1. β-Si3N4, C-H pair (C(Si)–H(i)), charge 0, spin 1/2, about Cs symmetry, nucleus: N with 1 C at 1.44 Å and 2 Si at 1.77 Å, 1.44 Å from the atom with the most spin: r²SCAN on HSE06 geometries (remark: this charge is never the stable one; in a test radical the isotropic part was over 25% off the all-electron value) a_iso(¹⁴N) 0.35 MHz, ¹⁴N anisotropic hyperfine constant b (A∥ = a + 2b) 4.44 MHz